Compound  Symmetry  Theory  Refractive index for 589 nm light polarised at an angle of 36° to the a-axis  Index of refraction at 589 nm for light polarized 26° from the c-axis  Index of refraction at 589 nm along a principal axis tilted 38° from b
C<sub>18</sub>H<sub>13</sub>NO<sub>4</sub>  P-1  r2SCAN+rVV10 shifted to the HSE06 gap  1.70  1.84  2.05